First-principles data

Within HSE06 on r2SCAN geometries, an In atom (bonded to 5 O; 3.85 Å from the defect) at interstitial H (charge +1; as a hydroxyl; nearest metals In at 2.6 Å, In at 2.7 Å, In at 2.8 Å, Ga at 3.0 Å and In at 3.2 Å) in non-crystalline In–Ga–Zn oxide with [In]:[Ga]:[Zn] = 10:1:1 (remark: such values missed their lab check, which had only other elements; a learned potential made the glass; the sign means little, as η is near 1) is found to have a ¹¹⁵In C_Q of 334 MHz.
Within LAK on r2SCAN geometries, a Zn atom (bonded to 4 O and 1 H; to 5 O without the defect; 1.68 Å from the defect) at an O vacancy holding one H (charge +1; as H on metal; the missing O was bonded to 1 In, 1 Ga and 2 Zn; nearest metals Zn at 1.7 Å, Zn at 1.9 Å, Ga at 2.2 Å, In at 2.5 Å and Zn at 3.1 Å) in amorphous InGaZnO4 of low density (4.75 g/cm³) (remark: such values missed their lab check; a learned potential made the glass) is found to have an electric quadrupole interaction constant C_Q(⁶⁷Zn) of 17.6 MHz.
An O atom (bonded to 1 Ga and 3 Zn; 3.76 Å from the defect) at interstitial H (charge -1; as a hydroxyl; nearest metals Zn at 2.5 Å, Zn at 2.5 Å, Zn at 2.6 Å, Zn at 2.6 Å and Zn at 3.1 Å) in amorphous ternary oxide containing gallium and zinc in a mole ratio of 1 to 5 was studied in LAK on r2SCAN geometries (remark: such values missed their lab check; a learned potential made the glass; metals trap two of the electrons, and in HSE06 such forms are almost never as stable as charge +1; includes a lasting rearrangement of the glass), where its C_Q(¹⁷O) equals 1.61 MHz.
theta-copper dialuminide was studied in r2SCAN (remark: not checked against measurements), where its Cu s-orbital share of the PDOS at EF equals 4 %, its Cu p contribution to the projected density of states at the Fermi level equals 4 %, its percentage Cu d character of the projected density of states at the Fermi level equals 11 %, its Al s-orbital share of the PDOS at EF equals 23 %, its Al p contribution to the projected density of states at the Fermi level equals 56 % and its percentage Al d character of the projected density of states at the Fermi level equals 2 %.